With DFT (r2SCAN), we obtain for La₃Mg₃IrAu₂ (P6̄2m) a gold electric field gradient (V_zz) of 22.1 ×10²¹ V/m², an Au quadrupolar asymmetry parameter η_Q of 0.00, a magnitude of C_Q(Au) of 292 MHz and a highest Au NQR frequency of 146 MHz.

Calculations on positive charge carriers (holes) in AgCuIn₂Se₄ (I4̄) with HSE06+SOC yield a Seebeck coefficient S at T = 900 K and doping concentration 1e+18 cm⁻³ of 410 uV/K, a Seebeck coefficient S at T = 900 K and doping concentration 1e+19 cm⁻³ of 490 uV/K, a Seebeck coefficient S at T = 900 K and doping concentration 1e+20 cm⁻³ of 302 uV/K and a Seebeck coefficient S at T = 900 K and doping concentration 1e+21 cm⁻³ of 141 uV/K.

Calculations on LaMnNi₄ (P6̄m2) with r²SCAN+SOC yield a magnetocrystalline anisotropy constant of -0.031 MJ/m³ and a magnetic anisotropy energy (MAE) of -0.017 meV per magnetic atom.

With DFT (r2SCAN), we obtain for TiTaPdAu (P4mm) a gold electric field gradient (V_zz) of -20.3 ×10²¹ V/m², an Au quadrupolar asymmetry parameter η_Q of 0.00, a magnitude of C_Q(Au) of 269 MHz and a highest Au NQR frequency of 134 MHz.